r2SCAN+rVV10 predicts that rock salt Al0.83Sc0.17N with Ga on 33.3% of the cation sites (stress-free, one quasi-random Al24Ga16Sc8N48 cell) has an average AIM (Bader) charge of Ga of 1.74 e, an average AIM (Bader) charge of Sc of 1.91 e, an average AIM (Bader) charge of Al of 2.53 e and an average AIM (Bader) charge of N of -2.16 e. r2SCAN+rVV10 gives yttrium-doped GaN, hexagonal BN-like polymorph with planarity enforced, 8.33% cation-site doping (Ga₄₄Y₄N₄₈ SQS supercell, one configuration, coherent with wurtzite (0001) at -3% biaxial strain) an average AIM (Bader) charge of Ga of 1.64 e, an average AIM (Bader) charge of Y of 2.04 e and an average AIM (Bader) charge of N of -1.67 e. r2SCAN+rVV10 gives layered hexagonal (held flat) GaN with Mg on 25% of the cation sites and Nb on 12.5% of the cation sites (stress-free, one quasi-random Ga30Mg12Nb6N48 cell) an average AIM (Bader) charge of Ga of 1.69 e, an average AIM (Bader) charge of Nb of 2.39 e, an average AIM (Bader) charge of Mg of 1.71 e and an average AIM (Bader) charge of N of -1.78 e. r2SCAN+rVV10 gives h-BN-like bulk GaN (layers kept flat) with 4.17% cation-site Be and 4.17% anion-site O substitution (stress-free, Ga₄₆Be₂N₄₆O₂ SQS supercell, one configuration) an average AIM (Bader) charge of Ga of 1.71 e, an average AIM (Bader) charge of Be of 1.75 e, an average AIM (Bader) charge of N of -1.72 e and an average AIM (Bader) charge of O of -1.47 e. r2SCAN+rVV10 gives wurtzite GaN alloyed with La at 16.7% of the cation sites ((0001) film, biaxial strain ε = 0%, one quasi-random cation arrangement in a Ga₄₀La₈N₄₈ cell) an average AIM (Bader) charge of Ga of 1.62 e, an average AIM (Bader) charge of La of 1.85 e and an average AIM (Bader) charge of N of -1.66 e. r2SCAN+rVV10 predicts that layered hexagonal (held flat) GaN with Sc on 8.33% of the cation sites (clamped to the wurtzite phase's (0001) plane at +3% biaxial strain, one quasi-random Ga44Sc4N48 cell) has an average AIM (Bader) charge of Ga of 1.70 e, an average AIM (Bader) charge of Sc of 1.90 e and an average AIM (Bader) charge of N of -1.72 e. r2SCAN+rVV10 predicts that boron-doped Ga₀.₇₅Sc₀.₂₅N, hexagonal BN-like polymorph with planarity enforced, 2.08% cation-site doping (stress-free, Ga₃₅Sc₁₂BN₄₈ SQS supercell, one configuration) has an average AIM (Bader) charge of Ga of 1.68 e, an average AIM (Bader) charge of Sc of 1.90 e, an average AIM (Bader) charge of B of 2.25 e and an average AIM (Bader) charge of N of -1.75 e. r2SCAN+rVV10 gives zinc blende GaN with Mg on 33.3% of the cation sites and Nb on 16.7% of the cation sites (stress-free, one quasi-random Ga24Mg16Nb8N48 cell) an average AIM (Bader) charge of Ga of 1.62 e, an average AIM (Bader) charge of Nb of 2.31 e, an average AIM (Bader) charge of Mg of 1.69 e and an average AIM (Bader) charge of N of -1.76 e.